First-principles data

Compound  System  Functional  Remark  Result
a shorted capacitor of tetragonal (P4mm) PbZr0.5Ti0.5O3 (001) between Pt(001) electrodes  16 cation planes thick, ending in (Zr,Ti)O2 below and PbO above, ordered alloy, fcc Pt strained to fit the film, abrupt single-domain model, polarized toward the top interface, planes counted from the interface that the polarization points away from  r2SCAN+rVV10  not checked against measurements  DOS at the Fermi level in cation layer 13 0.00029 per eV per cation; DOS at the Fermi level in cation layer 14 0.0018 per eV per cation; DOS at the Fermi level in cation layer 15 0.010 per eV per cation; DOS at the Fermi level in cation layer 16 0.077 per eV per cation
shorted capacitor of tetragonal (P4mm) PbTiO<sub>3</sub> (001) on SrO-ended SrRuO<sub>3</sub>(001) and under Al(001)  17 cation planes thick, ending in TiO2, cubic perovskite SrRuO3 and fcc Al strained to fit the film, abrupt single-domain model, polarized away from the top interface, reached by spontaneous reversal from the opposite polarity, planes counted from the interface that the polarization points away from  r2SCAN+rVV10  not checked against measurements; an electrode reconstructed  DOS at the Fermi level in cation layer 13 0.37 per eV per cation; DOS at the Fermi level in cation layer 14 0.0052 per eV per cation; DOS at the Fermi level in cation layer 15 0.54 per eV per cation; DOS at the Fermi level in cation layer 16 0.0066 per eV per cation; DOS at the Fermi level in cation layer 17 0.47 per eV per cation
a shorted capacitor of tetragonal (P4mm) PbTiO3 (001) between Cu(001) electrodes  17 cation planes thick, ending in TiO2, fcc Cu strained to fit the film, abrupt single-domain model, planes counted from the interface that the polarization points away from  r2SCAN+rVV10  not checked against measurements; the electrode is strained by up to 8.7%  DOS at the Fermi level in cation layer 13 0.51 per eV per cation; DOS at the Fermi level in cation layer 14 0.0077 per eV per cation; DOS at the Fermi level in cation layer 15 0.95 per eV per cation; DOS at the Fermi level in cation layer 16 0.034 per eV per cation; DOS at the Fermi level in cation layer 17 1.1 per eV per cation